Simulation summary

rhombohedral TlInF6 (R-3, no. 148), in the TlGaF6 lattice / r2SCAN meta-GGA / mean distance to the closest neighbouring atom 2.075 Å / ⟨d⟩ from the In site to its 6 NNs 2.064 Å
SnPb4Se5 (R-3m), +2.4% uniaxial strain along [1-100], other dimensions held / r2SCAN meta-GGA / mean distance to the closest neighbouring atom 3.079 Å / minimum first-shell coordination distance d_min of Sn 3.040 Å / distance from tin to the furthest atom in its first coordination sphere 3.080 Å
hexagonal AgZr3C2 (P63/mmc, no. 194), in the CdZr3C2 lattice / r2SCAN meta-GGA / mean distance to the closest neighbouring atom 2.444 Å / ⟨d⟩ from the Ag site to its 12 NNs 3.266 Å
tetragonal Cu9In2Ge (P4/mmm, no. 123), +2% biaxial strain parallel to (110), zero out-of-plane strain / r2SCAN meta-GGA / mean distance to the closest neighbouring atom 2.634 Å / minimum first-shell coordination distance d_min of In 2.667 Å / distance from indium to the furthest atom in its first coordination sphere 2.760 Å
monoclinic Ba2Cd4Si3GeO14 (Pm, no. 6), in the Ba2Zn4Si3GeO14 lattice / r2SCAN meta-GGA / mean distance to the closest neighbouring atom 1.803 Å / ⟨d⟩ from the Cd site to its 4 NNs 2.201 Å
Ga3SbAs4 (P3m1), on the lattice of Ga3AlAs4 / r2SCAN meta-GGA / mean distance to the closest neighbouring atom 2.415 Å / ⟨d⟩ from the Sb site to its 4 NNs 2.684 Å
tetragonal BaMnSb2 (P4/nmm, no. 129), in the SrMnSb2 lattice / r2SCAN meta-GGA / mean distance to the closest neighbouring atom 3.009 Å / ⟨d⟩ from the Ba site to its 12 NNs 3.604 Å
tetragonal Ti6AlInN2 (P4/mmm, no. 123), in the Ti6TlInN2 lattice / r2SCAN meta-GGA / mean distance to the closest neighbouring atom 2.252 Å / ⟨d⟩ from the Al site to its 12 NNs 2.901 Å
cubic TiNbF6 (Fm-3m, no. 225) / r2SCAN meta-GGA (remark: doubtful: a missing or small moment may come from starting with too little spin, or none) / mean distance to the closest neighbouring atom 2.006 Å
rhombohedral AgZnIn2 (R-3m, no. 166), +2.4% biaxial strain parallel to (0001), zero out-of-plane strain / r2SCAN meta-GGA / mean distance to the closest neighbouring atom 2.931 Å / minimum first-shell coordination distance d_min of Ag 2.954 Å / distance from silver to the furthest atom in its first coordination sphere 3.366 Å
rhombohedral MgSn3C4N8 (R-3m, no. 166), in the MgZn3C4N8 lattice / r2SCAN meta-GGA / mean distance to the closest neighbouring atom 1.445 Å / ⟨d⟩ from the Sn site to its 6 NNs 2.259 Å
SnSi4Ge5 (Imm2), +4.5% shear strain between [100] and [001] / r2SCAN meta-GGA / mean distance to the closest neighbouring atom 2.415 Å / minimum first-shell coordination distance d_min of Sn 2.528 Å / distance from tin to the furthest atom in its first coordination sphere 2.577 Å
monoclinic I2Br (C2, no. 5), +1% uniaxial deformation along [100], cell otherwise fixed / r²SCAN+D3(BJ) / mean distance to the closest neighbouring atom 2.758 Å / minimum first-shell coordination distance d_min of I 2.714 Å / distance from iodine to the furthest atom in its first coordination sphere 2.884 Å
tetragonal RhCo3Ag3Au (P-4m2, no. 115), in the RhCo3Ag3Cu lattice / DFT (PBEsol) / mean distance to the closest neighbouring atom 2.627 Å / ⟨d⟩ from the Au site to its 12 NNs 2.648 Å
orthorhombic SrCuCrS3 (Cmcm, no. 63), 120° spin-spiral state / DFT (PBEsol) / mean distance to the closest neighbouring atom 2.402 Å
La2Nb2O7 (C2/m), on the lattice of La2Ti2O7 / r2SCAN meta-GGA / mean distance to the closest neighbouring atom 1.984 Å / ⟨d⟩ from the Nb site to its 4 NNs 1.901 Å
Eu4Sb2O (I4/mmm), +2.4% biaxial strain in the (001) plane, other dimensions held / DFT (PBEsol) / mean distance to the closest neighbouring atom 2.753 Å / minimum first-shell coordination distance d_min of O 2.440 Å / distance from oxygen to the furthest atom in its first coordination sphere 2.440 Å
trigonal Al4NP2As (P3m1, no. 156), in the Ga4NP2As lattice / r2SCAN meta-GGA / mean distance to the closest neighbouring atom 2.210 Å / average distance from the Al site to the atoms in its nearest-neighbour shell 2.291 Å
trigonal Bi2O3 (P31c, no. 159), -3.6% biaxial strain parallel to (0001), zero out-of-plane strain / DFT (PBEsol) / mean distance to the closest neighbouring atom 2.173 Å / minimum first-shell coordination distance d_min of Bi 2.169 Å / distance from bismuth to the furthest atom in its first coordination sphere 2.536 Å
KMg4As3 (R-3m), on the lattice of KMg4Sb3 / HSE06 hybrid DFT / mean distance to the closest neighbouring atom 2.820 Å / average distance from the As site to the atoms in its nearest-neighbour shell 2.860 Å
hexagonal Hf4ScGaN2 (P-6m2, no. 187), +2% uniaxial deformation along [1-100], cell otherwise fixed / r2SCAN meta-GGA / mean distance to the closest neighbouring atom 2.441 Å / minimum first-shell coordination distance d_min of Hf 2.221 Å / distance from hafnium to the furthest atom in its first coordination sphere 2.304 Å
Pb3Si3C8 (R3m), on the lattice of Ge3Si3C8 / r2SCAN meta-GGA / mean distance to the closest neighbouring atom 1.800 Å / ⟨d⟩ from the Pb site to its 4 NNs 2.050 Å
orthorhombic LaTaN2O (Fmmm, no. 69), +1.5% biaxial strain parallel to (100), zero out-of-plane strain / HSE06 hybrid DFT / mean distance to the closest neighbouring atom 2.157 Å / minimum first-shell coordination distance d_min of O 2.031 Å / distance from oxygen to the furthest atom in its first coordination sphere 2.031 Å
trigonal Pb5MgSe3Te3 (P3m1, no. 156), -4.5% biaxial strain parallel to (11-20), zero out-of-plane strain / HSE06 hybrid DFT / mean distance to the closest neighbouring atom 2.934 Å / minimum first-shell coordination distance d_min of Pb 2.945 Å / distance from lead to the furthest atom in its first coordination sphere 3.145 Å